Crystal  Symmetry  System  Theory  Remark  Isotropic ⁹³Nb hyperfine coupling a [MHz]
m-O2Zr  -  (Nb_{Zr} + Cl_{O}) complex, charge +1, spin 1/2, on the O site with 3 Zr at a mean 2.09 Å, about C1 symmetry, nucleus: Nb with 6 O at 2.03 to 2.20 Å and 1 Cl at 2.37 Å, part of the defect and with the most spin  PBEsol on HSE06 geometries  transition-metal guests' couplings missed their lab check; much of the isotropic part may be the PAW potential's error; the PAW potential put a test molecule's isotropic part far off; the orbital term is left out, and may be large  -133
wurtzite GaN  P63mc  Nb on Ga's site, charge +1, spin 1/2, about C1 symmetry, nucleus: Nb with 4 N at 1.98 to 2.05 Å, part of the defect and with the most spin  PBEsol on HSE06 geometries  transition-metal guests' couplings missed their lab check; much of the isotropic part may be the PAW potential's error; the PAW potential put a test molecule's isotropic part far off; the orbital term is left out, and may be large  -91.0